Formula & Space group & System & Functional & Quadrupole coupling eQVzz/h of ²⁷Al [MHz] & Net spin on the atom (in its Voronoi cell) [electrons] \\
\hline
alpha-Al2O3 & R-3c & C on O's site next to N on O's site, charge 0, spin 1/2, about C1 symmetry, nucleus: Al with 5 O at 1.85 to 2.06 Å, 2.38 Å from the atom with the most spin & r²SCAN on HSE06 geometries & -5.93 & 0.054 \\